Simulation summary

Formula	Space group	Functional	Remark	Result
Sn4AsBr5	#12	HSE06	-	crystal density 4.480 g/cm^3; mean NN distance 2.946 Å; lattice parameter along the a axis 19.53 Å; cell parameter along the b axis 4.335 Å; c-axis lattice parameter 8.647 Å; angle between the a and c axes of the conventional cell 106.0 °
ScCo2In	Fm-3m	OFR2	-	enthalpy of formation -0.3 eV/atom
Ga4AlAs3N2	C2	HSE06	doubtful: it includes the strain energy of another functional's geometry	Ga$_4$AlN$_5$–Ga$_4$AlAs$_5$ mixing energy (I-4 endmembers as reference) 184.5 meV per atom
Sn$_3$S$_4$Se$_2$	P3m1	r2SCAN	-	calculated minimum direct energy gap 1.580 eV